Calculated properties

4H-SiC, Sc_Si-Cl_C associate, 4H polytype, charge -1, spin 1/2, on the hexagonal site of C and the quasi-cubic site of Si, about C1 symmetry, nucleus: C with 4 Si at 1.83 to 1.90 Å, 1.83 Å from the atom with the most spin
functional: r2SCAN on HSE06 geometries
remark: in a test radical the isotropic part was over 25% off the all-electron value
isotropic ¹³C hyperfine coupling a: 32.6 MHz
axial ¹³C hyperfine coupling b (A∥ = a + 2b): 1.88 MHz

cubic diamond (C), Ir_C defect, charge 0, spin 1/2, about C3v symmetry, nucleus: C with 4 C at 1.49 to 1.56 Å, 2.69 Å from the atom with the most spin, mean of 3 alike
functional: r2SCAN on HSE06 geometries
remark: in a test radical the isotropic part was over 25% off the all-electron value
isotropic ¹³C hyperfine coupling a: 14.7 MHz
axial ¹³C hyperfine coupling b (A∥ = a + 2b): 1.67 MHz